DFT results

An O atom (neighbours Zn at 1.96 Å (which has 3 O), In at 2.09 Å (5 O), In at 2.12 Å (5 O); 3.19 Å from the defect) at interstitial H (charge -1; as H on metal; nearest metals Zn at 1.6 Å, Zn at 1.7 Å, Ga at 3.7 Å, In at 3.8 Å and Zn at 3.9 Å) in low-density a-InGaZnO4 (ρ = 4.75 g/cm³) was studied in HSE06 ΔSCF on r2SCAN geometries (remark: not checked against measurements; a learned potential made the glass; usually not the lowest form at this charge; includes a lasting rearrangement of the glass; without the cell's charged background, about 0.2 eV higher per unit of positive charge), where its O 1s BE shift vs. mean O BE of the defect-free film equals -0.96 eV.

The reaction O-H* + Hf(MeCp)2Me(OMe) → O-Hf(MeCp)2Me* + MeOH (Hf(MeCp)2Me(OMe) = methoxo(methyl)bis(methylcyclopentadienyl)hafnium) at a full inhibitor layer of trimethoxy(propyl)silane (bound by Si(nPr)(OMe)3 + H* → SiC5H13O2* + CH4O; 2.8 per nm²), less one molecule per cell, on amorphous SiO2 with 4.1 OH per nm² (1.45 nm² cell, gas at 10 Pa) was studied in transition-state theory on rev-vdW-DF2//r2SCAN+rVV10 (remark: not checked against measurements; one patch of a glass that a learned potential made; the slab has a lower form; with estimated vibrations), where its Arrhenius activation energy for reaction from the adsorbed state (250 °C) equals 0.91 eV, its log k (base 10, k in s⁻¹) for the surface reaction from the adsorbed state at 250 °C equals 1.4 and its log10 of the reaction probability per impingement at T = 250 °C equals -11.0.

CH3CH2C(O)CCCHCHCH adsorbed on the Mo(321) surface was studied in r2SCAN+rVV10//rev-vdW-DF2 (remark: the same calculation in rev-vdW-DF2 missed its lab check), where its E_f [CH4(g)/H2O(g)/H2(g) reference] equals 5.53 eV.

Within rev-vdW-DF2//r2SCAN+rVV10, the reaction Ru(dmbd)(CO)2* + H2 → RuH(CO)2(dmbd·H)* (and then RuC8H12O2 leaves to the gas) on amorphous HfO2 surface with OH groups at a density of 6.7 nm⁻², following the adsorption step Ru(DMBD)(CO)3 → Ru(DMBD)(CO)2* + CO (1.19 nm² supercell) (remark: not checked against measurements; one patch of a glass that a learned potential made; the precursor's own reaction is doubtful; the saddle may be that of another motion) is found to have an activation energy Ea referenced to the adsorbed state of 0.83 eV and an apparent activation energy relative to the separated reactants of 0.75 eV.